DFT results

germanium-alloyed rutile TiO2 containing 1 Ge in place of Ti per 8 formula units, pseudomorphic (110) film on SnO2, P1 symmetry by r2SCAN+rVV10 (remark: not checked against measurements; for one orientation of the dopants) → mean Ti–X distance (X = bonded atom) 1.938 angstrom, minimum first-shell bond length R_min of Ti 1.755 angstrom, effective coordination number of Ti 4.8, maximum atomic displacement of Ti relative to its ideal position 0.37 angstrom, mean Ge–X distance (X = bonded atom) 1.954 angstrom, minimum first-shell bond length R_min of Ge 1.919 angstrom
anatase TiO2 with 1 Hf for Ti in 8 formula units, (001) film at 0% biaxial strain, space group P-42m by r2SCAN+rVV10 (remark: not checked against measurements) → mean Ti–X distance (X = bonded atom) 1.949 angstrom, minimum first-shell bond length R_min of Ti 1.900 angstrom, effective coordination number of Ti 5.9, maximum atomic displacement of Ti relative to its ideal position 0.07 angstrom, mean Hf–X distance (X = bonded atom) 2.047 angstrom, minimum first-shell bond length R_min of Hf 2.026 angstrom
rutile TiO2 with 1 Ba for Ti and 2 Ta for Ti in 16 formula units, lowest arrangement found, stress-free, space group P1 by r2SCAN+rVV10 (remark: not checked against measurements; the rutile cell is partly reconstructed; the rutile cell can't hold a distortion that may lower it) → mean Ti–X distance (X = bonded atom) 1.944 angstrom, minimum first-shell bond length R_min of Ti 1.790 angstrom, effective coordination number of Ti 5.4, maximum atomic displacement of Ti relative to its ideal position 0.42 angstrom, mean Ta–X distance (X = bonded atom) 1.979 angstrom, minimum first-shell bond length R_min of Ta 1.884 angstrom
anatase-type TiO2, (001) epi layer, imposed strain = 50% of the fully clamped value on SrVO3, sp. gr. I41/amd by r2SCAN+rVV10 (remark: not checked against measurements) → mean Ti–X distance (X = bonded atom) 1.949 angstrom, minimum first-shell bond length R_min of Ti 1.937 angstrom, effective coordination number of Ti 6, maximum atomic displacement of Ti relative to its ideal position 0.00 angstrom, maximum atomic displacement of O relative to its ideal position 0.01 angstrom